First-principles data

| Formula | Space group | System | Method | Remark | Result | experiment |
|---|---|---|---|---|---|---|
| chalcopyrite-type LiPN2 | - | (110) surface, t_film = 8.1 Å | HSE06@PBE | - | E_vac − E_VBM 7.04 eV | - |
| WMo2 | P-3m1, no. 164 | (10-10) surface, t_film = 3.8 Å | DFT (PBEsol) | - | surface energy σ 3.31 J/m² | - |
| Sn2GeCSi8 | Cm, no. 8 | - | GFN1-xTB (tight binding) | - | highest Γ-point phonon frequency of the simulation cell 552.6 cm⁻¹ | - |
| Pt2Se3Te | P3m1, no. 156 | isolated sheet, N = 2 layers | DFT (r2SCAN) | doubtful | vacuum work function 5.34 eV | - |
| TiVO4 | I-4m2, no. 119 | (100) surface, t_film = 3.8 Å | DFT (PBEsol) | doubtful: it includes the strain energy of another functional's geometry | surface energy σ 0.60 J/m² | - |
| ZrTi3N4 | P4/mmm, no. 123 | - | MACE-MPA-0 (machine-learned potential) | - | V/N 10.4 Å³/atom | - |
| TiSnSi2O8 | P3m1, no. 156 | - | optB88-vdW | doubtful: it includes the strain energy of another functional's geometry | mixing energy relative to TiSi3O8 and TiSn3O8 in the P3m1 structure 15.36 meV/atom | - |
| LaTiGe2 | Cmcm, no. 63 | - | DFT (PBEsol) | - | formation energy from the elements -0.74 eV per atom | - |
| HfTiN2Cl2 | P2_1/m, no. 11 | - | PBE+D3(BJ) | - | mean separation ⟨d⟩ between chlorine and its 2 closest neighbors 2.523 Å | - |
| BaMg2Sb2 | P4/nmm, no. 129 | - | DFT (PBEsol) | - | computed energy band gap 0.00 eV | - |
| hexagonal HfB2 | - | neutral Hf monovacancy (V_Hf), supercell of 24 atoms | SCAN | - | D(E) averaged from about 0.4 eV below to about 0.4 eV above EF 0.152 states/eV per atom | - |
| ZrTiPd2Sn2 | P-4m2 | - | RPBE | doubtful: it includes the strain energy of another functional's geometry | mixing energy relative to TiPdSn and ZrPdSn in the F-43m structure 10.58 meV/atom | - |
| WGeSi | Cmmm, no. 65 | - | PET-MAD-S 1.6 (machine-learned potential) | - | incompressibility 190 GPa | - |
| B1 AlN | - | - | r2SCAN+rVV10 | - | computed energy band gap 5.56 eV | AlN (adamantine, P63mc): band gap = 6.2 eV (300 K) |
| epsilon-FeSi | P213 | (001) surface, 8.8 Å film | DFT (PBEsol) | doubtful | average distance from each atom to its closest neighbor 2.284 Å; separation of the film's two opposite outermost atomic planes 7.372 Å; min. internuclear distance 2.261 Å | - |
| Na2Ti2Sb2O | I4/mmm, no. 139 | - | DFT (PBEsol) | - | D(E) averaged from about 0.4 eV below to about 0.4 eV above EF 0.489 states/eV per atom | - |